{"compound": "Be3Te2S", "space_group": "Cc", "system": "Li substituting for Be (site 3 of 3), 1 in 18", "method": "DFT (PBEsol)", "substitutional energy [eV]": 0.32}
{"compound": "monoclinic indium germanate", "system": "In-site Pb, 1 in 6", "method": "PBE+D3(BJ)", "remark": "doubtful: it includes the strain energy of another functional's geometry", "substitutional energy [eV]": 1.86}
{"compound": "AlZr", "space_group": "P-6m2", "system": "W substituting for Zr, 1 in 18", "method": "DFT (PBE)", "substitutional energy [eV]": 0.68}
{"compound": "hexagonal GST-147", "space_group": "P3̄m1", "system": "Sb-site Pb (site 1 of 2), 1 in 16", "method": "r2SCAN+rVV10", "substitutional energy [eV]": -0.46}
{"compound": "Sn₄S₇Se", "space_group": "R3m", "system": "Sn-site Sb (next to 6 S), 1 in 8", "method": "SevenNet-0 (machine-learned potential)", "substitutional energy [eV]": 0.73}
{"compound": "TaNb₃AsP₃", "space_group": "Cm", "system": "P-site O (site 3 of 3), 1 in 9", "method": "SevenNet-0 (machine-learned potential)", "substitutional energy [eV]": -0.24}
{"compound": "Cs₂LiInCl₄", "space_group": "P4mm", "system": "Cl-site Se (next to 1 Li), 1 in 16", "method": "PBE+D3", "remark": "doubtful: it includes the strain energy of another functional's geometry", "substitutional energy [eV]": 3.37}
{"compound": "TlGaSeTe", "space_group": "R3m", "system": "Te-site Bi, 1 in 7", "method": "PET-MAD-S 1.6+D3(BJ) (machine-learned potential)", "substitutional energy [eV]": 0.95}
{"compound": "calcium diazenide (CaN₂)", "space_group": "I4/mmm", "system": "N-site B, 1 in 16", "method": "LAK", "remark": "doubtful: it includes the strain energy of another functional's geometry", "substitutional energy [eV]": -0.04}
{"compound": "Sn₂PbSi", "space_group": "P2₁/m", "system": "Pb-site As, 1 in 8", "method": "DFT (PBEsol)", "remark": "doubtful", "substitutional energy [eV]": -0.30}
{"compound": "tin disulfide (SnS₂)", "space_group": "I4₁/amd", "system": "Sn-site Al, 1 in 8", "method": "DFT (PBE)", "substitutional energy [eV]": -0.43}
{"compound": "YCoGa5", "space_group": "P4/mmm", "system": "Mn substituting for Co, 1 in 4", "method": "DFT (PBE)", "substitutional energy [eV]": 0.68}
{"compound": "delta-molybdenum mononitride", "space_group": "P6₃mc", "system": "Mo-site vanadium (site 2 of 2), 1 in 16", "method": "DFT-LDA", "remark": "doubtful: it includes the strain energy of another functional's geometry", "substitutional energy [eV]": -1.27}
{"compound": "W₂Se₃Te", "space_group": "Cm", "system": "W-site Ta (site 1 of 3), 1 in 8", "method": "DFT (PBE)", "remark": "doubtful: it includes the strain energy of another functional's geometry", "substitutional energy [eV]": -0.95}
{"compound": "TiNbRu₄Al₂", "space_group": "P4/mmm", "system": "Al-site Si (site 1 of 2), 1 in 8", "method": "PET-OMat-S (machine-learned potential)", "substitutional energy [eV]": -0.48}
{"compound": "NaLiTa₂O₆", "space_group": "R3", "system": "Ta-site W (site 2 of 2), 1 in 8", "method": "r2SCAN meta-GGA", "remark": "doubtful: it includes the strain energy of another functional's geometry", "substitutional energy [eV]": 3.90}
{"compound": "actinium nitride (AcN)", "space_group": "P6₃mc", "system": "Ac-site Ba, 1 in 18", "method": "DFT (PBEsol)", "substitutional energy [eV]": 1.65}
{"compound": "NbMoS2Se2", "space_group": "P3m1", "system": "As substituting for Se (next to 3 Mo), 1 in 8", "method": "MS2", "remark": "doubtful: it includes the strain energy of another functional's geometry", "substitutional energy [eV]": 1.47}
{"compound": "TiPdGe", "space_group": "P31m", "system": "Ge-site Si (next to 3 Pd and 6 Ti), 1 in 9", "method": "DFT (PBEsol)", "remark": "doubtful: it includes the strain energy of another functional's geometry", "substitutional energy [eV]": -0.48}
{"compound": "WMoS2Se2", "space_group": "P3m1", "system": "Cl substituting for S (next to 3 Mo), under -1.5% of biaxial strain in the (0001) plane, 1 in 8", "method": "DFT (PBEsol)", "remark": "doubtful: it includes the strain energy of another functional's geometry", "substitutional energy [eV]": 1.10}
{"compound": "GaAl", "space_group": "Pm", "system": "Al-site Ge (next to 8 Al and 4 Ga), 1 in 16", "method": "MACE-MPA-0 (machine-learned potential)", "remark": "doubtful: it relaxed to a cell whose proportions differ from the given one's by over 8%", "substitutional energy [eV]": 0.29}
{"compound": "NaCuAs", "space_group": "P6₃/mmc", "system": "Na-site Zr, 1 in 8", "method": "PET-MAD-S 1.6 (machine-learned potential)", "substitutional energy [eV]": -2.15}
{"compound": "Ta₃NbS₈", "system": "S-site Cl (next to 1 Nb and 2 Ta) in a sheet, 1 in 24", "method": "PET-OMAD-S (machine-learned potential)", "substitutional energy [eV]": -0.74}
{"compound": "Co₃NiSi₈", "space_group": "Cmmm", "system": "Co-site Ru (site 2 of 2), 1 in 6", "method": "AM05", "remark": "doubtful: it includes the strain energy of another functional's geometry", "substitutional energy [eV]": 1.05}
{"compound": "CsCl-type LaHg", "system": "La-site Na, 1 in 16", "method": "DFT (PBE)", "substitutional energy [eV]": 0.40}
{"compound": "HfSnS₃Se", "space_group": "P3m1", "system": "Se-site As, 1 in 4", "method": "r2SCAN+SOC", "remark": "doubtful: it includes the strain energy of another functional's geometry", "substitutional energy [eV]": 2.40}
{"compound": "Ti₂AuCuSi₄", "space_group": "P4̄m2", "system": "Ti-site Hf, 1 in 8", "method": "r2SCAN+SOC", "remark": "doubtful: it includes the strain energy of another functional's geometry", "substitutional energy [eV]": -0.05}
{"compound": "Zr₃N₂", "space_group": "R3̄c", "system": "N-site O, 1 in 12", "method": "SCAN", "remark": "doubtful: it includes the strain energy of another functional's geometry", "substitutional energy [eV]": -1.98}
{"compound": "Ti₃VO₈", "space_group": "Cmmm", "system": "Ti-site Bi (site 1 of 2), 1 in 6", "method": "LAK", "remark": "doubtful: it includes the strain energy of another functional's geometry", "substitutional energy [eV]": 7.25}
{"compound": "InAlPSb", "space_group": "P1", "system": "Al-site Si (site 3 of 3), 1 in 6", "method": "optB88-vdW", "remark": "doubtful", "substitutional energy [eV]": 1.81}
{"compound": "CoAgAl4", "space_group": "R-3m", "system": "Zn substituting for Co, 1 in 4", "method": "PET-OMat-S (machine-learned potential)", "substitutional energy [eV]": 0.98}
{"compound": "K₂NaCl₃", "space_group": "P3̄m1", "system": "K-site Cs, 1 in 8", "method": "DFT (PBE)", "remark": "doubtful: it includes the strain energy of another functional's geometry", "substitutional energy [eV]": 0.24}